Simulation summary

| compound | space group | method | remark | directional harmonic mean hole mass ⟨1/m$_h$*⟩⁻¹ [m₀] |
|---|---|---|---|---|
| KSnP | R3m | DFT (r2SCAN) | - | 0.460 |
| Ca$_2$AlGaO$_5$ | Cm | SCAN+rVV10 | doubtful | 1.317 |